DFT results

Compound  System  Functional  Remark  Initial-state Mg 2p binding-energy shift from the perfect crystal (mean over 4 atoms 2.4 Å from the defect's centre) [eV]  Initial-state Mg 2p binding-energy shift from the perfect crystal (one atom 3.2 Å from the defect's centre, the lower in value of 2 sorts there) [eV]  Initial-state Mg 2p binding-energy shift from the perfect crystal (mean over 3 atoms 3.2 Å from the defect's centre, the higher in value of 2 sorts there) [eV]
B1 MgO  Sc at the Mg position next to a missing O atom, charge +1  DFT (r2SCAN)  such values missed their lab check, which had only other elements; the frozen core may make Mg's shifts 10 to 20% too large  0.43  0.39  0.47